Compound & Symmetry & Functional & Formation enthalpy [eV atom⁻¹] \\
\hline
Li4Sr3SnPbN6 & Cm & DFT (PBEsol) & -0.38 \\